DFT results

| Compound | Theory | Remark | Result |
|---|---|---|---|
| amorphous Nb83Ti17 oxide | r2SCAN with HSE06's shift | a learned potential made the glass | computed Tauc gap 4.04 eV |
| amorphous Si76B13Y11 oxide | r2SCAN with HSE06's shift | a learned potential made the glass | computed Tauc gap 6.93 eV; refractive index at 633 nm 1.536 |
| amorphous Hf59Al41 oxynitride with 17% N | r2SCAN+rVV10 | a learned potential made the glass | density 7.469 g/cm³; Young's modulus 147 GPa; mean coordination of the cations 5.42; mean bond length 2.018 Å; formation energy -3.15 eV/atom |
| amorphous In0.19As0.27Se0.54 | r2SCAN | a learned potential made the glass | static dielectric constant 17.0 |
| amorphous Hf56Si26La18 oxide | r2SCAN with HSE06's shift | a learned potential made the glass | computed Tauc gap 5.88 eV; refractive index at 633 nm 1.925 |
| Ni0.63Y0.24Nb0.13 glass | r2SCAN | a learned potential made the glass | density 7.393 g/cm³; mean bond length 2.789 Å; formation energy -0.206 eV/atom |
| amorphous Ge40Te37S23 | r2SCAN+rVV10 | a learned potential made the glass | density 4.720 g/cm³; Young's modulus 25.3 GPa; mean coordination 2.80; mean bond length 2.517 Å; formation energy -0.0600 eV/atom |
| Fe0.63Ta0.17B0.2 glass | r2SCAN | a learned potential made the glass | density 9.785 g/cm³; mean coordination 12.1; mean bond length 2.539 Å; formation energy 0.00712 eV/atom |
| amorphous La52Si30Al18 oxide | r2SCAN | a learned potential made the glass | static dielectric constant 14.8 |
| amorphous Hf0.76Al0.24O1.88 | r2SCAN with HSE06's shift | a learned potential made the glass | computed Tauc gap 5.47 eV; refractive index at 633 nm 2.007 |
| amorphous ZnInSnOx (Zn:In:Sn = 60:35:5) | r2SCAN with HSE06's shift | a learned potential made the glass | refractive index at 633 nm 2.154 |
| amorphous Ge0.21As0.1Sb0.18Se0.51 | r2SCAN+D3 | a learned potential made the glass | computed gap without tail states 1.45 eV |